compound & symmetry & experiment & method & result \\
\hline
hexagonal TaHf2B6 & P6/mmm & - & r²SCAN & volumetric mass density 11.60 g/cc; energy relative to competing phases 15 meV atom⁻¹; cohesive energy (E_coh) 7.37 eV per atom; total density of states (TDOS) at EF 0.19 per eV per atom \\
rhombohedral Ag3LaS3 & R-3 & - & r²SCAN & volumetric mass density 5.78 g/cc; energy relative to competing phases 37 meV atom⁻¹; cohesive energy (E_coh) 4.02 eV per atom \\
tetragonal Zr5Te4 & I4/m & - & r²SCAN & volumetric mass density 7.01 g/cc; energy relative to competing phases -21 meV atom⁻¹; cohesive energy (E_coh) 5.13 eV per atom; total density of states (TDOS) at EF 0.62 per eV per atom \\
monoclinic NbSe3 & P21/m & NbSe3 (monoclinic, Pm): density 6.406 g/cm³ & r2SCAN+rVV10 & volumetric mass density 6.30 g/cc; energy relative to competing phases -23 meV atom⁻¹; cohesive energy (E_coh) 4.52 eV per atom; total density of states (TDOS) at EF 0.17 per eV per atom \\
cubic InCu4Gd & F-43m & - & r²SCAN & volumetric mass density 9.35 g/cc; energy relative to competing phases -18 meV atom⁻¹; cohesive energy (E_coh) 3.94 eV per atom; total density of states (TDOS) at EF 0.02 per eV per atom \\
W6Fe6C & Fd-3m & - & r²SCAN & volumetric mass density 14.40 g/cc; energy relative to competing phases 76 meV atom⁻¹; cohesive energy (E_coh) 6.37 eV per atom; total density of states (TDOS) at EF 0.59 per eV per atom \\
cubic W4SrO12 & Im-3m & - & r²SCAN & volumetric mass density 7.43 g/cc; energy relative to competing phases 13 meV atom⁻¹; cohesive energy (E_coh) 6.47 eV per atom; total density of states (TDOS) at EF 0.16 per eV per atom \\
monoclinic Er3TlTe2 & C2/m & - & r2SCAN+rVV10 & volumetric mass density 9.37 g/cc; energy relative to competing phases 12 meV atom⁻¹; total density of states (TDOS) at EF 0.23 per eV per atom \\
orthorhombic Li2Na2B2O5 & Cmcm & - & r²SCAN & volumetric mass density 2.46 g/cc; energy relative to competing phases -16 meV atom⁻¹; cohesive energy (E_coh) 5.29 eV per atom \\
Ba2Au7In12 & P-6 & - & r²SCAN & volumetric mass density 9.95 g/cc; energy relative to competing phases 37 meV atom⁻¹; cohesive energy (E_coh) 3.15 eV per atom; total density of states (TDOS) at EF 0.39 per eV per atom \\
tetragonal ReRbO4 & I41/a & density 4.99 g/cm³ (H0_4) & r²SCAN & volumetric mass density 4.93 g/cc; energy relative to competing phases -182 meV atom⁻¹; cohesive energy (E_coh) 5.27 eV per atom \\
monoclinic CuBr2O6 & P21 & - & r2SCAN+U & volumetric mass density 4.13 g/cc; energy relative to competing phases 123 meV atom⁻¹ \\
tetragonal BiThSb & P4/nmm & - & vdW-DF-cx & volumetric mass density 10.35 g/cc; energy relative to competing phases -11 meV atom⁻¹; total density of states (TDOS) at EF 0.37 per eV per atom \\
monoclinic In3Te2Se2 & C2/m & - & GGA-PBEsol & volumetric mass density 6.57 g/cc; energy relative to competing phases 14 meV atom⁻¹; total density of states (TDOS) at EF 0.21 per eV per atom \\
hexagonal Ca3GeO5 & P63mc & Ca3GeO5 (triclinic, P-1): density 3.55 g/cm³ & r²SCAN & volumetric mass density 3.52 g/cc; energy relative to competing phases 30 meV atom⁻¹; cohesive energy (E_coh) 5.57 eV per atom \\
monoclinic Nb3SeS3 & P21/m & - & r2SCAN+rVV10 & volumetric mass density 5.46 g/cc; energy relative to competing phases -3 meV atom⁻¹; cohesive energy (E_coh) 5.83 eV per atom; total density of states (TDOS) at EF 0.42 per eV per atom \\